DFT results

[r²SCAN+rVV10] Sr2YAgSe4 (space group P2/m): rms displacement of Y along the a axis at 298 K = 0.093 Å, rms displacement of Y along the b axis at 298 K = 0.090 Å, root mean square atomic displacement (Y, ∥ c, 298 K) = 0.107 Å, rms displacement of Se along the a axis at 298 K = 0.099 Å, rms displacement of Se along the b axis at 298 K = 0.102 Å, root mean square atomic displacement (Se, ∥ c, 298 K) = 0.099 Å
[r2SCAN] LiYb2Cl5 (space group C2/c): rms displacement of Li along the a axis at 298 K = 0.177 Å, rms displacement of Li along the b axis at 298 K = 0.160 Å, root mean square atomic displacement (Li, ∥ c, 298 K) = 0.177 Å, rms displacement of Yb along the a axis at 298 K = 0.135 Å, rms displacement of Yb along the b axis at 298 K = 0.124 Å, root mean square atomic displacement (Yb, ∥ c, 298 K) = 0.106 Å
[r2SCAN] gadolinium indium oxide Gd3InO6 (space group Cmc21, no. 36): rms displacement of Gd along the a axis at 298 K = 0.067 Å, rms displacement of Gd along the b axis at 298 K = 0.069 Å, root mean square atomic displacement (Gd, ∥ c, 298 K) = 0.065 Å, rms displacement of In along the a axis at 298 K = 0.092 Å, rms displacement of In along the b axis at 298 K = 0.083 Å, root mean square atomic displacement (In, ∥ c, 298 K) = 0.062 Å
[r²SCAN+rVV10] C4H12N2NiO6S2 (space group P21/c, no. 14): rms displacement of Ni along the a axis at 298 K = 0.100 Å, rms displacement of Ni along the b axis at 298 K = 0.113 Å, root mean square atomic displacement (Ni, ∥ c, 298 K) = 0.109 Å, rms displacement of C along the a axis at 298 K = 0.126 Å, rms displacement of C along the b axis at 298 K = 0.117 Å, root mean square atomic displacement (C, ∥ c, 298 K) = 0.136 Å
[r²SCAN+U] Sr2Co(SeO3)3 (space group P-1, no. 2): rms displacement of Se along the a axis at 298 K = 0.098 Å, rms displacement of Se along the b axis at 298 K = 0.090 Å, root mean square atomic displacement (Se, ∥ c, 298 K) = 0.093 Å, rms displacement of O along the a axis at 298 K = 0.122 Å, rms displacement of O along the b axis at 298 K = 0.123 Å, root mean square atomic displacement (O, ∥ c, 298 K) = 0.121 Å
[r2SCAN] strontium cobalt germanide SrCo2Ge2 (space group I4/mmm, no. 139): root mean square atomic displacement (Sr, ∥ c, 298 K) = 0.085 Å, root-mean-square displacement of strontium perpendicular to the c axis at 298 K = 0.083 Å, root mean square atomic displacement (Co, ∥ c, 298 K) = 0.084 Å, root-mean-square displacement of cobalt perpendicular to the c axis at 298 K = 0.081 Å, root mean square atomic displacement (Ge, ∥ c, 298 K) = 0.098 Å, root-mean-square displacement of germanium perpendicular to the c axis at 298 K = 0.075 Å
[r²SCAN+rVV10] AgAlGeSe4 (space group I-4, no. 82): root mean square atomic displacement (Se, ∥ c, 298 K) = 0.116 Å, root-mean-square displacement of selenium perpendicular to the c axis at 298 K = 0.113 Å
[r2SCAN] strontium cadmium platinum oxide Sr3CdPtO6 (space group R-3c, no. 167): root mean square atomic displacement (Sr, ∥ c, 298 K) = 0.079 Å, root-mean-square displacement of strontium perpendicular to the c axis at 298 K = 0.076 Å, root mean square atomic displacement (Cd, ∥ c, 298 K) = 0.063 Å, root-mean-square displacement of cadmium perpendicular to the c axis at 298 K = 0.087 Å, root mean square atomic displacement (Pt, ∥ c, 298 K) = 0.053 Å, root-mean-square displacement of platinum perpendicular to the c axis at 298 K = 0.056 Å
[r2SCAN] lithium nitridoferrate(II) (space group P-1, no. 2): rms displacement of Li along the a axis at 298 K = 0.137 Å, rms displacement of Li along the b axis at 298 K = 0.125 Å, root mean square atomic displacement (Li, ∥ c, 298 K) = 0.115 Å, rms displacement of Fe along the a axis at 298 K = 0.099 Å, rms displacement of Fe along the b axis at 298 K = 0.104 Å, root mean square atomic displacement (Fe, ∥ c, 298 K) = 0.082 Å
[r2SCAN] AgCuIn2Sn2S8 (space group Imm2, no. 44): rms displacement of Ag along the a axis at 298 K = 0.117 Å, rms displacement of Ag along the b axis at 298 K = 0.140 Å, root mean square atomic displacement (Ag, ∥ c, 298 K) = 0.127 Å, rms displacement of Cu along the a axis at 298 K = 0.116 Å, rms displacement of Cu along the b axis at 298 K = 0.175 Å, root mean square atomic displacement (Cu, ∥ c, 298 K) = 0.137 Å
[r²SCAN+rVV10] AgZn2InTe4 (space group I-42m): root mean square atomic displacement (Te, ∥ c, 298 K) = 0.118 Å, root-mean-square displacement of tellurium perpendicular to the c axis at 298 K = 0.117 Å
[r²SCAN+U] FePO4 (space group Cmcm): rms displacement of O along the a axis at 298 K = 0.077 Å, rms displacement of O along the b axis at 298 K = 0.076 Å, root mean square atomic displacement (O, ∥ c, 298 K) = 0.078 Å